First-principles data

4H-SiC (P63mc), 4H polytype, quasi-cubic (k) Si site; hybrid DFT (HSE06); on-site force constant of Si (softest direction): 26.3 eV/Å²; on-site force constant of Si (intermediate direction): 27.4 eV/Å²; on-site force constant of Si (stiffest direction): 27.4 eV/Å²
cubic diamond (C), Si<sub>i</sub> defect, defect charge -1, spin magnetic moment 1 μ<sub>B</sub>; DFT (r2SCAN); on-site force constant of Si (softest direction): 46.5 eV/Å²; on-site force constant of Si (intermediate direction): 47.9 eV/Å²; on-site force constant of Si (stiffest direction): 72.3 eV/Å²
zinc blende GaSb (F-43m, cubic), Si<sub>Sb</sub> defect, q = -1; hybrid DFT (HSE06); on-site force constant of Si (in any direction): 11.3 eV/Å²
zinc blende BP, Si<sub>P</sub> defect, q = -1; hybrid DFT (HSE06); on-site force constant of Si (in any direction): 22.0 eV/Å²
ZB InP, Si<sub>In</sub> defect, q = +1; hybrid DFT (HSE06); on-site force constant of Si (in any direction): 12.7 eV/Å²
zinc indium gallium oxide ZnInGaO<sub>4</sub> (R3m, rhombohedral), Si<sub>Ga</sub> defect, modeled as ordered, charge state q = +1; hybrid DFT (HSE06); on-site force constant of Si (softest direction): 19.1 eV/Å²; on-site force constant of Si (intermediate direction): 36.2 eV/Å²; on-site force constant of Si (stiffest direction): 36.2 eV/Å²
BN (F-43m), interstitial Si, neutral; DFT (r2SCAN); on-site force constant of Si (softest direction): 31.1 eV/Å²; on-site force constant of Si (intermediate direction): 43.1 eV/Å²; on-site force constant of Si (stiffest direction): 44.5 eV/Å²
diamond-cubic Ge (Fd-3m, cubic), Si<sub>i</sub> defect, q = +2; DFT (r2SCAN); on-site force constant of Si (in any direction): 4.1 eV/Å²
wurtzite AlN (P6<sub>3</sub>mc, hexagonal), Si<sub>Al</sub> defect, q = +1; DFT-PBEsol; on-site force constant of Si (softest direction): 28.8 eV/Å²; on-site force constant of Si (intermediate direction): 30.6 eV/Å²; on-site force constant of Si (stiffest direction): 30.6 eV/Å²
monoclinic Ga<sub>2</sub>O<sub>3</sub>, Si<sub>Ga</sub> defect, tetrahedrally coordinated Ga site, charge state +1; hybrid DFT (HSE06); on-site force constant of Si (softest direction): 37.9 eV/Å²; on-site force constant of Si (intermediate direction): 43.5 eV/Å²; on-site force constant of Si (stiffest direction): 44.8 eV/Å²
cubic BAs (F-43m), interstitial Si, charge +2; DFT (r2SCAN); on-site force constant of Si (in any direction): 12.7 eV/Å²
zinc blende GaAs (F-43m, cubic), Si<sub>Ga</sub> defect, q = +1; DFT-PBEsol; on-site force constant of Si (in any direction): 11.5 eV/Å²
wurtzite ZnO (P6<sub>3</sub>mc, hexagonal), Si<sub>Zn</sub> defect, q = +2; hybrid DFT (HSE06); on-site force constant of Si (softest direction): 38.9 eV/Å²; on-site force constant of Si (intermediate direction): 40.2 eV/Å²; on-site force constant of Si (stiffest direction): 40.2 eV/Å²
sapphire (Al<sub>2</sub>O<sub>3</sub>), Si<sub>Al</sub> defect, q = -1; DFT (r2SCAN); on-site force constant of Si (softest direction): 9.2 eV/Å²; on-site force constant of Si (intermediate direction): 13.8 eV/Å²; on-site force constant of Si (stiffest direction): 15.6 eV/Å²
wurtzite BeO (P6<sub>3</sub>mc, hexagonal), Si<sub>Be</sub> defect, q = +2; hybrid DFT (HSE06); on-site force constant of Si (softest direction): 44.6 eV/Å²; on-site force constant of Si (intermediate direction): 49.8 eV/Å²; on-site force constant of Si (stiffest direction): 49.8 eV/Å²